{"compound": "Sr3NiFeO7", "space_group": "I4mm", "method": "DFT (r2SCAN)", "density [g/cm³]": 5.62, "energy above competing phases [meV/atom]": 41, "cohesive energy [eV/atom]": 5.13, "states at Fermi level [per eV per atom]": 0.09}
{"compound": "alpha-vanadium pentoxide", "method": "DFT (r2SCAN)", "density [g/cm³]": 3.39, "energy above competing phases [meV/atom]": 9, "cohesive energy [eV/atom]": 5.83, "experimental value": "density = 3.352 g/cm³ (295.75 K, pyknometry), cohesive energy = 5.56 eV per atom"}